With r²SCAN, we obtain for the recoil ejection of SiCl2 from the surface of bare p(2×2) buckled-dimer (100) surface of silicon modified by adding 8.5 chlorine atoms per square nanometer (SiCl2 recoiling as a unit along the outward normal, bound to the surface by 2 Si–Si bonds, its Si initially 3.57 Å below the uppermost atom, 1.18 nm² supercell at 0 K) a mean length of its Si-Si bonds to the surface before the kick of 2.34 angstrom, a mean Si–Cl bond distance within the group prior to the kick of 2.05 angstrom and a sum of Bader charges over the group's atoms prior to recoil of -0.33 e.